compound, method, remark, "activation energy of diffusion, Ea, with any defect formation energy included [eV]"
titanium diffusion in bulk body-centered cubic tungsten, RPBE, the same calculation in r2SCAN missed its lab check, 4.98
silver diffusion in bulk face-centered cubic gold, RPBE, the same calculation in r2SCAN missed its lab check, 0.79